{"compound": "AlB2-type ScB2", "system": "at p = 3 GPa", "method": "GGA-PBE", "relative change in volume ΔV/V0 [%]": -1.518}
{"compound": "TiHgNSb", "space_group": "P3m1", "system": "at p = 6 GPa", "method": "GGA-PBE", "relative change in volume ΔV/V0 [%]": -12.84}
{"compound": "Bi3Au", "space_group": "P4/mmm", "system": "at p = 4 GPa", "method": "GGA-PBEsol", "relative change in volume ΔV/V0 [%]": -5.969}
{"compound": "Zn2CdSSe2", "space_group": "P3m1", "system": "at p = 1 GPa", "method": "GGA-PBEsol", "relative change in volume ΔV/V0 [%]": -1.493}
{"compound": "Al2NiCo", "space_group": "P4/mmm", "system": "at p = 16 GPa", "method": "DFT-LDA", "relative change in volume ΔV/V0 [%]": -6.775}
{"compound": "calcite (CaCO3)", "system": "at p = 4 GPa", "method": "GGA-PBEsol", "relative change in volume ΔV/V0 [%]": -4.588}
{"compound": "ZnPbS2", "space_group": "R-3m", "system": "at p = 4 GPa", "method": "GGA-PBE", "relative change in volume ΔV/V0 [%]": -5.188}
{"compound": "Sn2LaKO6", "space_group": "P4/mmm", "system": "at p = 2.5 GPa", "method": "r2SCAN meta-GGA", "relative change in volume ΔV/V0 [%]": -1.426}
{"compound": "Sn2CdMgO6", "space_group": "R3", "system": "at p = 10 GPa", "method": "GGA-PBEsol", "relative change in volume ΔV/V0 [%]": -6.084}
{"compound": "GaAl", "space_group": "P4/mmm", "system": "at p = 4 GPa", "method": "GGA-PBE", "relative change in volume ΔV/V0 [%]": -5.348}
{"compound": "Ge3C", "space_group": "P3m1", "system": "at p = 8 GPa", "method": "DFT-LDA", "relative change in volume ΔV/V0 [%]": -6.890}
{"compound": "PbTi2SnO6", "space_group": "P4/mmm", "system": "at 1.5 GPa", "method": "r2SCAN meta-GGA", "relative change in volume ΔV/V0 [%]": -0.763}
{"compound": "AlAg2Co", "space_group": "P3m1", "system": "at p = 10 GPa", "method": "GGA-PBEsol", "relative change in volume ΔV/V0 [%]": -6.373}
{"compound": "GaInZn3O6", "space_group": "R3m", "system": "at p = 15 GPa", "method": "GGA-PBE", "relative change in volume ΔV/V0 [%]": -8.176}
{"compound": "ReMoS4", "space_group": "P-3m1", "system": "at p = 0.5 GPa", "method": "PBE+D3(BJ)", "relative change in volume ΔV/V0 [%]": -0.928}
{"compound": "hcp Os", "system": "at p = 5 GPa", "method": "r2SCAN meta-GGA", "relative change in volume ΔV/V0 [%]": -1.113}